rev-vdW-DF2 run on a 3-layer stack of MoSe2 in AbA CaC AbA stacking, sites lettered from the bottom, anions in capitals, doped by two symmetric gates, carriers at 300 K, atoms held fixed (remark: not checked against measurements; rough if the carriers fill a light pocket) finished: Fermi level relative to the valence band maximum at a hole density of 3×10¹³ cm⁻² = -62 meV, Fermi level relative to the valence band maximum at a hole density of 1×10¹³ cm⁻² = -7 meV, Fermi level relative to the valence band maximum at a hole density of 0.3×10¹³ cm⁻² = 32 meV, electron chemical potential referenced to the conduction band minimum (CBM) at n2D = 0.3×10¹³ cm⁻² = -69 meV, electron chemical potential referenced to the conduction band minimum (CBM) at n2D = 1×10¹³ cm⁻² = -36 meV, electron chemical potential referenced to the conduction band minimum (CBM) at n2D = 3×10¹³ cm⁻² = -2 meV
r2SCAN+rVV10 run on AbbA BccB-stacked parallel InSe bilayer, anions in capital letters, lowest plane first, gate-doped equally from both sides, carrier distribution at 300 K, atoms not allowed to move (remark: not checked against measurements; rough if the carriers fill a light pocket) finished: Fermi level relative to the valence band maximum at a hole density of 3×10¹³ cm⁻² = 22 meV, Fermi level relative to the valence band maximum at a hole density of 1×10¹³ cm⁻² = 56 meV, Fermi level relative to the valence band maximum at a hole density of 0.3×10¹³ cm⁻² = 89 meV, electron chemical potential referenced to the conduction band minimum (CBM) at n2D = 0.3×10¹³ cm⁻² = 47 meV, electron chemical potential referenced to the conduction band minimum (CBM) at n2D = 1×10¹³ cm⁻² = 121 meV, electron chemical potential referenced to the conduction band minimum (CBM) at n2D = 3×10¹³ cm⁻² = 351 meV